DFT results

With SevenNet-l3i5 (machine-learned potential), we obtain for Mo2ZrSe4Te2 [P3m1, trigonal] (remark: doubtful: it includes the strain energy of another functional's geometry) an E_form of -0.58 eV/atom. Calculations on Sb4S3 [R-3m, rhombohedral] with LDA yield an E_form of -0.26 eV/atom. With r2SCAN, we obtain for Cu4RbCsCl4I2 [Pm, monoclinic] an E_form of -1.08 eV/atom. With HSE06, we obtain for GaNiPdSc [F-43m, cubic] (remark: doubtful: it includes the strain energy of another functional's geometry) an E_form of -0.80 eV/atom. With PBEsol, we obtain for Hg3MgSe2Te2 [Cmm2, orthorhombic] an E_form of -0.38 eV/atom. Calculations on In4TlI5 [R-3m, rhombohedral] with r2SCAN yield an E_form of -0.67 eV/atom. With r2SCAN, we obtain for NiPt2 [Cmcm, orthorhombic] an E_form of -0.10 eV/atom. With RPA@PBEsol, we obtain for Co3Ta [I4/mmm, tetragonal] (remark: doubtful: it includes the strain energy of another functional's geometry) an E_form of -0.08 eV/atom. Calculations on C6H14CuN4O12 [P-1, triclinic] with MACE-MPA-0 (machine-learned potential) (remark: doubtful: it includes the strain energy of another functional's geometry) yield an E_form of -0.96 eV/atom. Calculations on Ti2PSe2 [R-3m, rhombohedral] with RPA@r²SCAN (remark: doubtful: it includes the strain energy of another functional's geometry) yield an E_form of -1.19 eV/atom. With rVV10, we obtain for HfTiTa2Se2Te6 [P1] an E_form of -0.57 eV/atom. With r2SCAN, we obtain for Hf5C4S [R-3m, rhombohedral] an E_form of -1.25 eV/atom. Calculations on CoGdGe3 [I4mm, tetragonal] with PET-OMat-S (machine-learned potential) yield an E_form of -0.55 eV/atom. Calculations on Ni3Ru2CoSi6 [P4mm, tetragonal] with PBEsol yield an E_form of -0.55 eV/atom. Calculations on NiAu5Ir4 [P4/mmm, tetragonal] with SevenNet-0 (machine-learned potential) yield an E_form of 0.41 eV/atom. Calculations on RuMnTa2 [P4/mmm, tetragonal] with SOGGA yield an E_form of -0.29 eV/atom.